According to PBEsol, the band of the Ge-H stretch of GeH bonded to three Ge (one mode per cell) at the reacting site before the step Ge-H* + SiMe3(NMe2) → Ge-SiMe3* + HNMe2 on Ge(100)-(2×1), with one H on each dimer atom (1.3 nm² cell) (remark: not checked against measurements) has an infrared intensity (per cell, field normal to the surface) of 22 km/mol.

At the r2SCAN+rVV10 level, the band of the O-H stretch of weakly hydrogen-bonded OH bonded to Si (the lower in wavenumber of 2 such; one mode per cell) at the reacting site after the step O-H* + HfBr4 → O-HfBr3* + HBr on α-cristobalite SiO2(101) with a single-silanol density of 4.9 nm⁻² (cell area 1.6 nm²) (remark: not checked against measurements; the product may have lower forms) shows an infrared intensity (per cell, field normal to the surface) of 110 km/mol.

At the rev-vdW-DF2 level, the band of the antisymmetric Ge-H stretch of GeH3 bonded to Ge (2 modes per cell) at the reacting site after the step GeH4(g) + Cl* → GeH3* + HCl(g) (at a surface Ge atom next to Si) on Cl:Si(001)-2×1 (cell area 2.4 nm²) (remark: not checked against measurements; the product may have lower forms) shows an infrared intensity (per cell, field normal to the surface) of 0.8 km/mol.

At the r2SCAN+rVV10 level, the band of the bend of OH bonded to two Al (the 4th highest in wavenumber of 4 such; 3 modes per cell) at the reacting site after the step O-H* + Hf(MeCp)2Me(OMe) → O-Hf(MeCp)2(OMe)* + CH4 on hydroxylated α-Al2O3(0001), with 15.3 bridging OH per nm² (1.4 nm² cell) (remark: not checked against measurements; the product may have lower forms; less sure, as it couples to atoms that were held) shows an infrared intensity (per cell, field normal to the surface) of 6.5 km/mol.

According to PBEsol, the band of the torsion of OH bonded to Hf (mixed with the Hf-O stretch of OH bonded to Hf; one mode per cell) at the reacting site before the step OH* + EtSH → SEt* + H2O on hydroxylated m-HfO2(-111) (2.3 terminal OH and 2.3 μ-OH per nm²) (cell area 1.3 nm²) (remark: not checked against measurements) has an infrared intensity (per cell, field normal to the surface) of 41 km/mol.

At the r2SCAN+rVV10 level, the band of the Si-N stretch of NH2 bonded to Si (mixed with the motion of the slab's own bonds; one mode per cell) at the reacting site after the step N-H* + Hf(NEtMe)4 → N-Hf(NEtMe)3* + HNEtMe on (0001) surface of β-Si3N4 bearing 6.0 NH2 and 6.0 NH per square nanometer (cell area 1.5 nm²) (remark: not checked against measurements; the product may have lower forms) shows an infrared intensity (per cell, field normal to the surface) of 0.1 km/mol.